| Compound | Space group | Functional | Calculated bandgap [eV] |
|---|---|---|---|
| SiHF3 | R3m | HSE | 10.44 |